1. hexagonal BeY2Si3 [P6/mmm, No. 191]: DFT-r2SCAN V/N 18.0 A^3/atom
2. trigonal Fe3Mn3Ti3ZrSi2 [P3m1, No. 156]: DFT-r2SCAN V/N 13.6 A^3/atom
3. monoclinic Bi2InCdRb [P21/m, No. 11]: r2SCAN+rVV10 V/N 36.0 A^3/atom
4. hexagonal RhLa [P63/mmc, No. 194]: DFT-r2SCAN V/N 24.9 A^3/atom